Calculated properties

cubic AlAs in F-43m, Al knock-on, bonded to 4 As, 144-atom cell at 0 K, kicked about 3° off [111], 3° from pointing at a bonded neighbour, on a line that passes 0.1 Å from the As atom 2.5 Å ahead, one trajectory after a recoil of 24.8 eV | r²SCAN molecular dynamics | distance of the struck atom from its site (at 37.09 fs) 0.58 Å | distance of the struck atom from its site (at 54.31 fs) 1.54 Å | distance of the struck atom from its site (at 81.99 fs) 2.92 Å | distance of the struck atom from its site (at 122.46 fs) 3.73 Å | distance of the struck atom from its site (at 180.34 fs) 4.62 Å | distance of the struck atom from its site (at 272.87 fs) 4.62 Å
cubic InP in F-43m, In knock-on, bonded to 4 P, 144-atom cell at 0 K, kicked about 3° off [-1-1-1], 68° from pointing at a bonded neighbour, on a line that passes 2.2 Å from the P atom 4.4 Å ahead, one trajectory after a recoil of 10.9 eV | r²SCAN molecular dynamics (remark: may be off, as a trajectory didn't conserve energy well) | distance of the struck atom from its site (at 7.84 fs) 0.33 Å | distance of the struck atom from its site (at 10.51 fs) 0.45 Å | distance of the struck atom from its site (at 15.94 fs) 0.67 Å | distance of the struck atom from its site (at 24.31 fs) 1.00 Å | distance of the struck atom from its site (at 33.02 fs) 1.34 Å | distance of the struck atom from its site (at 51.96 fs) 2.01 Å